When NbWAl (P-6m2) is calculated with PBEsol, the electronic DOS g(EF) is 0.668 states/eV per atom and the mean Fermi velocity ⟨vF⟩ is 4.551 10⁵ m/s.

We ran LDA on Heusler Ni₂CuSn and found that its electronic DOS g(EF) is 0.561 states/eV per atom and its mean Fermi velocity ⟨vF⟩ is 6.124 10⁵ m/s.

We ran WC on K2HgBiF6 (Fm-3m) and found that its electronic DOS g(EF) is 0.317 states/eV per atom.

When trigonal VS₂ (vanadium disulfide) (P3̄m1, No. 164) (+3.6% (0001) biaxial strain, out-of-plane dimension fixed) is calculated with PBE+D3(BJ), the electronic DOS g(EF) is 0.978 states/eV per atom, the mean Fermi velocity ⟨vF⟩ is 2.566 10⁵ m/s, the strain energy Es is 26.66 meV atom⁻¹ and the mean in-plane normal stress in the tension-positive convention is 6.812 GPa.

When orthorhombic hafnium molybdenum nitride (HfMoN) (Pmn2₁, No. 31) (keeping the HfTiN lattice) is calculated with r²SCAN, the electronic DOS g(EF) is 0.519 states/eV per atom.

When hexagonal Mn₃Pd₃AsP₂ (P6̄2m, No. 189) is calculated with optB88-vdW, the electronic DOS g(EF) is 0.632 states/eV per atom, the spin polarization near the Fermi level is -11.85 % and the largest atomic spin magnetic moment is 3.564 μ_B.

We ran rVV10 on TlInAsBr (Fmmm) (+1% biaxial strain in the (100) plane) and found that its electronic DOS g(EF) is 0.206 states/eV per atom.

We ran WC on monoclinic cadmium gold phosphide (CdAuP₃) (C2/m, No. 12) (-3% (010) biaxial strain, out-of-plane dimension fixed) and found that its electronic DOS g(EF) is 0.233 states/eV per atom, its strain energy Es is 18.80 meV atom⁻¹ and its mean in-plane normal stress in the tension-positive convention is -5.471 GPa.

When rhombohedral ZnSiPBi (R3m, No. 160) (under an applied pressure of 1.5 GPa) is calculated with PBE (remark: doubtful: the k-mesh, or the interpolation on it, may be too coarse), the electronic DOS g(EF) is 0.640 states/eV per atom and the mean Fermi velocity ⟨vF⟩ is 5.248 10⁵ m/s.

We ran PBE on trigonal VCo₂ intermetallic (P3̄m1, No. 164) (keeping the VCr₂ lattice) and found that its electronic DOS g(EF) is 1.401 states/eV per atom, its mean Fermi velocity ⟨vF⟩ is 2.044 10⁵ m/s, its spin polarization near the Fermi level is -25.19 % and its largest atomic spin magnetic moment is 1.090 μ_B.

When fcc platinum is calculated with PBEsol, the electronic DOS g(EF) is 2.075 states/eV per atom and the mean Fermi velocity ⟨vF⟩ is 3.919 10⁵ m/s.

We ran LDA on orthorhombic copper bismuth hydride (CuBiH₄) (Cmmm, No. 65) (under an applied pressure of 8 GPa) and found that its electronic DOS g(EF) is 0.214 states/eV per atom.

When rhombohedral HfZrCSe (R3m, No. 160) (+2.4% (0001) biaxial strain, out-of-plane dimension fixed) is calculated with WC (remark: doubtful: the smearing may have much effect on the result), the electronic DOS g(EF) is 0.227 states/eV per atom.

When MgAg2In (Fm-3m) is calculated with PBE, the electronic DOS g(EF) is 0.211 states/eV per atom and the mean Fermi velocity ⟨vF⟩ is 13.89 10⁵ m/s.

When cubic Si₄Ge₃C (P4̄3m, No. 215) ((001) plane strained biaxially by -1.5%) is calculated with r²SCAN, the electronic DOS g(EF) is 0.027 states/eV per atom, the strain energy Es is 5.206 meV atom⁻¹ and the mean in-plane normal stress in the tension-positive convention is -3.157 GPa.

When cubic Ti₃Sn intermetallic (Pm3̄m, No. 221) is calculated with revPBE, the electronic DOS g(EF) is 1.224 states/eV per atom and the mean Fermi velocity ⟨vF⟩ is 1.906 10⁵ m/s.

When NaCl-type scandium antimonide is calculated with PBE, the electronic DOS g(EF) is 0.174 states/eV per atom and the mean Fermi velocity ⟨vF⟩ is 6.599 10⁵ m/s.

We ran PBEsol on AuHgPb8 (C222) (on the lattice of AuHgSn8) (remark: doubtful) and found that its electronic DOS g(EF) is 0.332 states/eV per atom.

We ran PBE on Cu2FeSn (Amm2) (at 4 GPa) and found that its electronic DOS g(EF) is 0.590 states/eV per atom, its spin polarization near the Fermi level is -33.66 % and its largest atomic spin magnetic moment is 2.246 μ_B.

We ran revPBE on TiMo3N4 (P-6m2) and found that its electronic DOS g(EF) is 0.460 states/eV per atom.

When PbSn9 (C2) (at 2 GPa) is calculated with PBEsol, the electronic DOS g(EF) is 0.436 states/eV per atom.

We ran PBE on tetragonal TiNi (nickel titanium) (P4/nmm, No. 129) and found that its electronic DOS g(EF) is 1.124 states/eV per atom and its mean Fermi velocity ⟨vF⟩ is 2.085 10⁵ m/s.

When tetragonal magnesium hafnium niobium oxide (Mg₂HfNbO₆) (P4/mmm, No. 123) is calculated with PBEsol, the electronic DOS g(EF) is 0.241 states/eV per atom.

When rhombohedral Si₂CGe (R3m, No. 160) (ε_[0001] = -1.5%, uniaxial) is calculated with LDA, the electronic DOS g(EF) is 0.186 states/eV per atom, the mean Fermi velocity ⟨vF⟩ is 7.290 10⁵ m/s, the strain energy Es is 1.723 meV atom⁻¹ and the uniaxial stress (+ tensile, − compressive) is -2.673 GPa.

We ran r²SCAN on tetragonal cobalt zirconium silicide (Co₂ZrSi₂) (I4/mmm, No. 139) ((001) plane strained biaxially by +3%) and found that its electronic DOS g(EF) is 0.639 states/eV per atom.

We ran PBE on NaCl-type yttrium monophosphide and found that its electronic DOS g(EF) is 0.101 states/eV per atom.

We ran r²SCAN on Ni4GeSi3 (Pm) (at 16 GPa) (remark: doubtful) and found that its electronic DOS g(EF) is 0.216 states/eV per atom.

We ran vdW-DF2 on orthorhombic niobium vanadium oxide (NbVO₄) (Cmmm, No. 65) and found that its electronic DOS g(EF) is 0.615 states/eV per atom, its spin polarization near the Fermi level is 88.66 % and its largest atomic spin magnetic moment is 1.702 μ_B.

When cubic Li₂PdGa intermetallic (F4̄3m, No. 216) is calculated with PBE, the electronic DOS g(EF) is 0.371 states/eV per atom and the mean Fermi velocity ⟨vF⟩ is 8.442 10⁵ m/s.

When tetragonal TaSiC₂ (P4̄m2, No. 115) is calculated with rVV10, the electronic DOS g(EF) is 0.514 states/eV per atom and the mean Fermi velocity ⟨vF⟩ is 4.022 10⁵ m/s.

When trigonal HfSeTe (P3m1, No. 156) (under an applied pressure of 2 GPa) is calculated with PBE+rVV10L, the electronic DOS g(EF) is 0.245 states/eV per atom and the mean Fermi velocity ⟨vF⟩ is 4.147 10⁵ m/s.

When Cu3Au-type Pt₃In is calculated with r²SCAN, the electronic DOS g(EF) is 0.774 states/eV per atom and the mean Fermi velocity ⟨vF⟩ is 4.033 10⁵ m/s.